Computed values

## WV2TaO8 (space group Cmm2), on the lattice of TaNb2WO8
PBE results
near-Fermi-level density of states (DOS, window half-width ≈ 0.4 eV): 0.409 states/eV per atom
spin polarization near the Fermi level: 32.82 %
maximum local spin moment: 1.657 μ_B

## TaN (space group P63mc)
r2SCAN results
density ρ: 12.45 g/cm^3
mean NN distance: 1.966 Å
lattice constant a: 3.138 Å
c-axis lattice parameter: 6.096 Å
average distance from the Ta site to its 4 nearest neighbors: 2.074 Å
lab value: TaN (hexagonal): density 13.7 g/cm³ (298 K)